{"compound": "CoCu3In6", "space_group": "#156", "method": "HSE06", "electronic density of states near the Fermi level (within about 0.4 eV) [states/eV per atom]": 0.229}
{"compound": "SnHgSe2", "space_group": "R3m", "method": "SevenNet-0+D3(BJ) (machine-learned potential)", "average volume per atom [Å³/atom]": 29.4}
{"compound": "Ag5CuAl4", "space_group": "Pm", "system": "neutral Ag vacancy (site 5 of 5), 40-atom cell, from the pure elements", "method": "BEEF-vdW", "remark": "doubtful: it includes the strain energy of another functional's geometry", "ΔE_f [eV]": 0.54}
{"compound": "Sr2Ca2La4In7Sn", "space_group": "Cm", "system": "middle pair", "method": "GAM", "electronic density of states near the Fermi level (within about 0.4 eV) [states/eV per atom]": 0.856}